Computed values

Within r²SCAN on r²SCAN+rVV10 geometries, the reaction Si-O + H2O → Si-OH + H-O of one molecule with one Si-O bond in CaMgSi₂O₆ (amorphous) (one site chosen for a low-lying TS, d(Si–O) = 1.7 Å, ∠Si–O–Si = 126°, 5 O on the attacked Si, 2 Si on the leaving O) (remark: barely checked against measurements; a learned potential made the glass; other bonds change too; probably about 0.2 eV too low, to judge by coupled cluster on molecules; the search is unsure in glasses with a metal; includes the molecule's move from another atom, where it may react more easily) is found to have an activation barrier (from the molecule's lowest state beside the bond) of 0.40 eV. Within r²SCAN with HSE06 band edges, B replacing O in hexagonal lanthanum sesquioxide (1a site, nearest neighbours 6 La + 6 O, d_avg = 2.94 Å) (remark: r2SCAN misplaces the host's 4f levels; an unsure finite-size correction; the host's gap may be too narrow) is found to have a transition level above valence band (+5/+1) of 3.41 eV and a transition level below conduction band (+5/+1) of 1.87 eV. Within optB88-vdW//rev-vdW-DF2, detachment of acac from BH in BHOC(CH₃)(CHC(CH₃)(O))* on Ir(111), with both fragments remaining adsorbed (acac: acetylacetonate) (remark: not checked against measurements) is found to have a reaction energy (each species adsorbed separately) of 0.16 eV. the aqueous cleavage of the Ge-Si bond of Ge(SiH3)(OH)2-SiH3 (a cluster model of SiGe) by HF with HCl (3 further explicit waters, etchant at 1 mol/L, its parts already together, associative path) was studied in r²SCAN-D4/SMD//B3LYP-D4 (remark: this method missed its lab check; ωB97M-V's barriers for Ge and SiGe are far above those from measured etch rates), where its Gibbs energy barrier at 25 °C (largest rise from the reactants or any minimum reached first) equals 135.2 kJ/mol and its log10 of the Eyring rate per bond in s⁻¹ (25 °C, 1 mol/L of preassociated etchant) equals -10.9. An As monovacancy in ZB gallium monoarsenide (total spin moment of 0 μB in the +1 charge state and 1 μB in the 0 charge state) was studied in HISS (remark: one charge is never the lowest (negative U); such values missed their lab check), where its vertical emission energy if radiative (electron capture at charge +1) equals 0.08 eV, its vertical photoionization energy (electron release from charge 0) equals 1.00 eV, its vertical emission energy if radiative (hole capture at charge 0) equals 0.72 eV and its vertical photoionization energy (hole release from charge +1) equals 1.64 eV. The reaction Si2H6(g) → SiH3* + SiH3* (dissociative adsorption; the two halves go to facing atoms of two dimer rows) at whichever two nearby dimer atoms give the lowest path (bare Si and bare Si) on clean Si(001)-2×1, calculated in a cell of four dimers (lateral cell area of 1.18 nm²) was studied in transition-state theory on r²SCAN+rVV10 (remark: this method missed its lab check on barriers; a spin crossing wasn't calculated; a state with two lone dangling bonds may have a lower, spin-polarized form), where its log10 of the rate of crossing the barrier in s⁻¹ (from the gas at 1 Torr, per free site, 400 °C) equals 2.3, its log10 of the rate of crossing the barrier in s⁻¹ (from the gas at 1 Torr, per free site, 600 °C) equals 2.3, its log10 of the rate of crossing the barrier in s⁻¹ (from the gas at 1 Torr, per free site, 800 °C) equals 2.3, its log10 of the rate of crossing the barrier in s⁻¹ (from the gas at 1 Torr, per free site, 1000 °C) equals 2.4, its log10 of the rate constant of crossing the barrier in s⁻¹ (from the adsorbed state, 400 °C) equals 8.8 and its log10 of the rate constant of crossing the barrier in s⁻¹ (from the adsorbed state, 600 °C) equals 9.6. an R-type MoS₂ homobilayer switching from AbA BcB to AbA CaC stacking by interlayer sliding (1 GPa pressure applied perpendicular to the layers, first letter is the lowest site, anion sites in capitals) was studied in rev-vdW-DF2 (remark: not checked against measurements), where its lattice constant (fixed at the lone layer's) equals 3.163 Å, its change in the electrostatic potential step (vacuum above minus below) equals 155.6 mV, its switchable 2D polarization (half the magnitude of the change in the vertical dipole per area) equals 0.689 pC/m, its 2D elastic constant C11 of one layer equals 137.9 N/m and its 2D elastic constant C12 of one layer equals 32.2 N/m. Within optB88-vdW//rev-vdW-DF2, CH₃NH₂ adsorbed on Si-terminated t-WSi₂(112) (remark: the same calculation in rev-vdW-DF2 missed its lab check) is found to have an adsorption energy (negative if bound) of -1.27 eV and a formation energy (against CH4(g), NH3(g) and H2(g)) of -0.24 eV. An O atom (bonded to 1 In and 2 Zn; 2.71 Å from the defect) at an O vacancy holding two H (charge +2; as one H on metal and a hydroxyl; the missing O was bonded to 1 Ga and 3 Zn; nearest metals Zn at 1.8 Å, Zn at 1.9 Å, Zn at 2.1 Å, Ga at 2.4 Å and In at 3.4 Å) in amorphous In-Ga-Zn-O (In:Ga:Zn = 1:2:1) was studied in DFT-r2SCAN (remark: not checked against measurements; a learned potential made the glass; without the cell's charged background, about 0.2 eV higher per unit of positive charge; with the core hole its sign may differ), where its initial-state O 1s binding-energy shift (relative to its element's mean in the defect-free film) equals -0.53 eV and its initial-state O 1s binding-energy shift (relative to the same atom without the defect) equals 0.20 eV. the homogeneous gas-phase silylation step HfI₄ + Si₂H₆ → Hf(SiH₃)I₃ + SiH₃I was studied in ωB97X-D3(BJ), where its Hf-I distance (reacting bond in the first reactant) equals 2.64 Å, its Hf-I Mayer bond order (reacting bond in the first reactant) equals 1.26, its Hirshfeld charge on the Hf in the first reactant equals 0.39 e, its Si-Si distance (reacting bond in the second reactant) equals 2.33 Å, its Si-Si Mayer bond order (reacting bond in the second reactant) equals 0.95 and its Hirshfeld charge on the Si at the reaction site in the second reactant equals 0.2 e. the CH₂C(O)CHC(C)O* fragmentation step giving CC(O)CHCO* + CH₂* on an Co(0001) slab was studied in rev-vdW-DF2 (remark: not checked against measurements), where its reaction energy (each species adsorbed separately) equals 0.73 eV. Hf/C co-substituted wurtzite AlN (8.33% of cation sites Hf, 8.33% of anion sites C) (σ = 0, monodomain, single SQS configuration, Al₄₄Hf₄C₄N₄₄) was studied in r²SCAN+rVV10, where its clamped-ion piezoelectric constant e33 equals -0.38 C/m², its internal-strain part of the piezoelectric constant e33 equals 2.55 C/m² and its clamped-ion elastic constant C33 equals 444 GPa. Within LC-ωPBE-D3(BJ)/SMD//B3LYP-D4, the oxidative attack of HO₂⁻ on the Si–Si bond of the Si(OH)₃–SiH₃ cluster model of Si in water (multistep oxidation in 1 M etchant with 6 extra explicit solvent waters) (remark: this method missed its lab check; the change with temperature is unreliable) is found to have a log10 of the Eyring rate per bond in s⁻¹ (80 °C, 1 mol/L of etchant) of 2.9. monoclinic P21/c Hf₀.₅Zr₀.₅O₂ doped with 6.25% Ti on the cation sites (no applied stress, one SQS realization with cell contents Hf₁₅Zr₁₅Ti₂O₆₄) was studied in r²SCAN+rVV10, where its mean static permittivity (at fixed strain) equals 19.7, its lowest principal static permittivity (at fixed strain) equals 15.7, its middle principal static permittivity (at fixed strain) equals 20.7 and its highest principal static permittivity (at fixed strain) equals 22.7. Within rev-vdW-DF2//r²SCAN+rVV10, the etch step (*N)2(*NH)SiF + HF(g) → (*N)2SiF2···*NH2 (HF adding across the Si-N back bond (to *NH); biaxially strained by +2%) on (0001) face of beta-Si₃N₄ carrying 6.0 NH₂ and 6.0 NH groups per square nanometer (1.56 nm² slab model) (remark: not checked against measurements) is found to have an adsorption energy before reaction (negative if bound) of -0.47 eV, a reaction energy (from the separated reactants to the product) of 0.15 eV and a reaction energy (from the separated reactants to the product, at the best site found) of 0.07 eV. an intermediate of the gas-phase silylation RhCl(CO)2 + Si2H6 → Rh(SiH3)(CO)2 + SiH3Cl (singlet, whose only reacting bonds are the old Rh-Cl and the new Rh-Si, off the path) was studied in r²SCAN-D4//ωB97X-D3(BJ) (remark: not checked against measurements), where its enthalpy at 298 K relative to the separated reactants equals -123.7 kJ/mol. one Mo dopant at a first-layer Rh lattice site of the Rh(111) slab was studied in rev-vdW-DF2 (remark: this method missed its lab check on pure metals), where its substitution energy (Mo taken from solid Mo, Rh returned to solid Rh) equals -0.63 eV and its segregation energy (from the like site 4.3 Å deep, negative if this site is favored) equals 0.39 eV. the transformation of surface-bound Ta(NH₂)Br₅ into surface-bound Ta(HBr)(NH)Br₄ on the nitrogen-terminated (101̄1) face of epsilon-TaN was studied in harmonic transition-state theory on optB88-vdW//rev-vdW-DF2 (remark: the same calculation in rev-vdW-DF2 missed its lab check on barriers; the barrier may be far too high, as the path may not begin at the reactant's lowest pose), where its log10 of the forward rate constant in s⁻¹ (200 °C) equals -7.6, its log10 of the forward rate constant in s⁻¹ (300 °C) equals -4.0, its log10 of the forward rate constant in s⁻¹ (400 °C) equals -1.5 and its log10 of the backward rate constant in s⁻¹ (300 °C) equals 7.0. Within DFT-r2SCAN, interstitial H in a non-crystalline In-Ga-Zn mixed oxide (In:Ga:Zn = 2:1:1 by moles of metal) (number of atoms: 171, sample index: 1) (remark: a learned potential made the glass; not checked against measurements; the RPA puts such levels lower in energy) is found to have a transition level below conduction band (+1/-1, between each charge's most stable site, counting only the hydride at -1) of -1.09 eV and a transition level below conduction band (+1/-1, between each charge's most stable site) of -0.76 eV. Within LAK on r²SCAN geometries, an In atom (bonded to 6 O; 3.65 Å from the defect) at interstitial H (charge -1; as a hydroxyl; nearest metals In at 2.6 Å, In at 2.6 Å, In at 2.7 Å, Ga at 2.8 Å and In at 2.8 Å) in amorphous In-Ga-Zn-O (In:Ga:Zn = 2:2:1) (remark: such values missed their lab check, which had only other elements; a learned potential made the glass; it may ionize in a larger cell; metals trap two of the electrons, and in HSE06 such forms are almost never as stable as charge +1) is found to have a quadrupole coupling C_Q of ¹¹⁵In of 204 MHz. Within binary-encounter-Bethe (BEB) theory on Hartree-Fock orbitals with an ωB97M-V threshold, gaseous NHEt (name: ethylaminyl radical) (remark: not checked against measurements; its ionization threshold is unsure) is found to have an electron-impact ionization rate coefficient (Maxwellian electrons, kT = 2 eV) of 9.6e-17 m³/s, an electron-impact ionization rate coefficient (Maxwellian electrons, kT = 3 eV) of 9.6e-16 m³/s, an electron-impact ionization rate coefficient (Maxwellian electrons, kT = 5 eV) of 7.5e-15 m³/s and an electron-impact ionization rate coefficient (Maxwellian electrons, kT = 10 eV) of 4.5e-14 m³/s. Within harmonic transition-state theory on rev-vdW-DF2, the elementary step MoO₂Cl₂* → MoOCl₂* + O* on H-covered Mo(321) with 10.8 preadsorbed H atoms per nm² (lateral cell area: 1.11 nm²) (remark: this method missed its lab check on clean surfaces' barriers; the layer rearranges into a higher form than its reference, and a lower one may exist; may be too fast, as any rise to the separated fragments isn't counted) is found to have a log10 of the reaction probability per collision from the gas (300 °C, if the layer doesn't block it) of 0.0. wurtzite-structure GaN with 20.8% of its cation sites occupied by Sc (zero stress, single Ga₃₈Sc₁₀N₄₈ SQS, homogeneous polarization switching via the nonpolar h-BN-like phase) was studied in DFT-r2SCAN (remark: the same calculation in r2SCAN+rVV10 missed its lab check; real films switch at far lower fields), where its intrinsic coercive field from the path's steepest slope (forward) equals 29.4 MV/cm and its intrinsic coercive field from the path's steepest slope (backward) equals 29.4 MV/cm. gaseous ZnCl (name: zinc monochloride) was studied in PBE0-D3(BJ)//ωB97X-D3(BJ) (remark: not checked against measurements), where its vertical ionization energy equals 9.07 eV, its adiabatic ionization energy equals 8.97 eV, its vertical electron affinity equals 1.83 eV, its adiabatic electron affinity equals 2.06 eV and its anion vertical detachment energy equals 2.45 eV. Within r²SCAN-D4//ωB97X-D3(BJ), the gas-phase reaction HfCpCl3 + cyclo[OSiH2OSiH2OSiH2OSiH2] → Hf(OSiH2OSiH2OSiH2OSiH2(cyclo[CHCHCHCHCH]))Cl3 (second reactant: a molecular model of a siloxane ring of four Si; surface modeled: silica) (remark: not checked against measurements; another of the model's groups binds in the highest saddle, which may lie too low) is found to have an activation enthalpy at 298 K (from separated reactants, singlet path) of 162.4 kJ/mol. Within DFT-r2SCAN, a regular O atom near the interface of amorphous HfO2 on amorphous InGa3Zn2O8 (4.0 Å into the amorphous InGa3Zn2O8 from interface 2, total charge +1, reaction: O-H → H on another O, sought towards the channel's middle) (remark: one path at one site in one model; may include a change elsewhere in the stack; the products have a lower arrangement; not checked against measurements) is found to have a reverse barrier of 0.26 eV and a reaction energy (final less initial state) of 0.82 eV. the gas-phase dissociative ionization e⁻ + AlHEt → AlH⁺ + C2H5 + 2 e⁻ was studied in CCSD(T)//ωB97X-D3(BJ) (remark: not checked against measurements), where its thermochemical threshold energy at 0 K equals 9.97 eV. Within DD-PBE0 on HSE06 geometries, a Ga monovacancy adjacent to a P monovacancy in 3C-gallium monophosphide (charge -3, spin 1/2, about Cs symmetry, nucleus: P with 4 Ga at 2.35 to 2.39 Å, 2.39 Å from the atom with the most spin, mean of 2 alike) (remark: the isotropic part lacks core polarization) is found to have an isotropic ³¹P hyperfine coupling a of 121 MHz and an axial ³¹P hyperfine coupling b (A∥ = a + 2b) of 15.0 MHz. Within B2GP-PLYP-D3(BJ)//ωB97X-D3(BJ), the gas-phase dissociation TaCpCl4 → TaCl4 + Cp (remark: not checked against measurements) is found to have a bond dissociation energy at 0 K of 3.20 eV. An O atom (bonded to 1 Ga and 3 Zn; 2.96 Å from the defect) at interstitial H (charge -1; as H on metal; nearest metals Ga at 1.6 Å, In at 2.2 Å, Zn at 3.2 Å, Zn at 3.3 Å and Zn at 3.3 Å) in amorphous In-Ga-Zn-O (In:Ga:Zn = 3:1:2) was studied in DFT-r2SCAN (remark: not checked against measurements; a learned potential made the glass; usually not the lowest form at this charge; without the cell's charged background, about 0.2 eV higher per unit of positive charge; with the core hole its sign may differ), where its initial-state O 1s binding-energy shift (relative to its element's mean in the defect-free film) equals -0.17 eV and its initial-state O 1s binding-energy shift (relative to the same atom without the defect) equals 0.04 eV. The reaction B-N + H2 → B-H + H-N of one molecule with one B-N bond in a-SiBCN containing 8 at.% H (Si₂₈B₂₄N₅₄C₈H₁₀ cell) (at one 1.44 Å bond picked for a low product, with the attacked B bonded to 2 N and 1 C, and the leaving N to 1 H and 2 B at angles of 104° and 114° to the bond) was studied in rev-vdW-DF2 on r²SCAN+rVV10 geometries (remark: not checked against measurements; the glass is a bond-switching model; this glass's gap and easiest reactions may be those of defects), where its energy of the molecule beside the bond before it reacts (relative to the free gas and the empty glass) equals 0.06 eV. Within PBE0-D3(BJ)//ωB97X-D3(BJ), the gas-phase electron-impact dissociative ionization RuF(CO) + e⁻ → CO⁺ + RuF + 2e⁻ (remark: not checked against measurements) is found to have a thermochemical threshold energy at 0 K of 16.16 eV.